DFT results

crystal, system, functional, remark, thermodynamically stable charge state for all Fermi levels in the gap of amorphous In2O3 [e]
an O vacancy near the interface of amorphous HfO2 on amorphous In2O3, "1.0 Å into the amorphous HfO2 from interface 1, at a site bonded to 3 Hf + 1 In", DFT-HSE06, one site in one model; shallow levels aren't counted; a lower structure may be missing, 2